First-principles data

HfZrO4 [Pc], Ge on Hf's site, net spin 1 μB at charge +1 and 0 μB at charge 0 / r2SCAN (remark: such values missed their lab check) / effective vibrational quantum ħΩ at charge +1 along the generalized coordinate Q between charge states +1 and 0: 24 meV / reorganization energy in charge state 0, from the optimized geometry of charge state +1: 1.20 eV / mean number of phonons emitted (Huang–Rhys factor) on relaxing in charge state 0 from the charge +1 geometry: 32 / effective vibrational quantum ħΩ at charge 0 along the generalized coordinate Q between charge states +1 and 0: 32 meV / free-to-bound emission linewidth at 0 K (electron capture in charge state +1): 0.56 eV
o-HfO$_{2}$ [Pca2$_{1}$, orthorhombic], O self-interstitial (O$_{i}$), net spin 1 μB at charge +1 and 0 μB at charge 0 / r2SCAN (remark: one charge is never the lowest (negative U); such values missed their lab check) / effective vibrational quantum ħΩ at charge +1 along the generalized coordinate Q between charge states +1 and 0: 24 meV / reorganization energy in charge state 0, from the optimized geometry of charge state +1: 1.06 eV / mean number of phonons emitted (Huang–Rhys factor) on relaxing in charge state 0 from the charge +1 geometry: 30 / effective vibrational quantum ħΩ at charge 0 along the generalized coordinate Q between charge states +1 and 0: 29 meV / free-to-bound emission linewidth at 0 K (electron capture in charge state +1): 0.52 eV
monoclinic ZrO$_{2}$ [P2$_{1}$/c, monoclinic], O self-interstitial (O$_{i}$), net spin 1 μB at charge -1 and 0 μB at charge -2 / r2SCAN (remark: one charge is never the lowest (negative U); such values missed their lab check) / effective vibrational quantum ħΩ at charge -1 along the generalized coordinate Q between charge states -1 and -2: 28 meV / reorganization energy in charge state -2, from the optimized geometry of charge state -1: 1.69 eV / mean number of phonons emitted (Huang–Rhys factor) on relaxing in charge state -2 from the charge -1 geometry: 48 / effective vibrational quantum ħΩ at charge -2 along the generalized coordinate Q between charge states -1 and -2: 31 meV / free-to-bound emission linewidth at 0 K (electron capture in charge state -1): 0.62 eV
α-Al$_{2}$O$_{3}$, H–Zn defect pair (H$_{i}$–Zn$_{Al}$), net spin 1 μB at charge +1 and 0 μB at charge 0 / r2SCAN (remark: such values missed their lab check) / effective vibrational quantum ħΩ at charge +1 along the generalized coordinate Q between charge states +1 and 0: 34 meV / reorganization energy in charge state 0, from the optimized geometry of charge state +1: 0.76 eV / mean number of phonons emitted (Huang–Rhys factor) on relaxing in charge state 0 from the charge +1 geometry: 13 / effective vibrational quantum ħΩ at charge 0 along the generalized coordinate Q between charge states +1 and 0: 40 meV / free-to-bound emission linewidth at 0 K (electron capture in charge state +1): 0.58 eV